| Crystal | Space group | Case | Theory | Remark | Maximum zone-center phonon frequency (no LO-TO splitting) [cm⁻¹] |
|---|---|---|---|---|---|
| H<sub>2</sub>NaPtRb | R3m, No. 160 | - | DFT-r2SCAN | without LO-TO splitting | 2062 |
| PbSi4C4Sn | P3m1 | on the lattice of GeSi4C4Sn | DFT-PBEsol | without LO-TO splitting | 915 |
| Lu6Al2O | Fm-3m | - | SevenNet-0 (machine-learned potential) | without LO-TO splitting | 169 |
| MgI2 | R-3m | - | PBEsol+D3(BJ) | without LO-TO splitting | 277 |
| AuHfInIr | F-43m, No. 216 | - | DFT-HSE06 | without LO-TO splitting | 147 |
| Heusler Au<sub>2</sub>HfIn | - | - | DFT-PBEsol | without LO-TO splitting | 128 |
| Cr<sub>2</sub>NiO<sub>6</sub>Sn | R3, No. 146 | - | MACE-MPA-0 (machine-learned potential) | without LO-TO splitting | 679 |
| Ag<sub>2</sub>AsBa<sub>4</sub>P | P2/m, No. 10 | - | PET-MAD-S 1.6 (machine-learned potential) | without LO-TO splitting | 200 |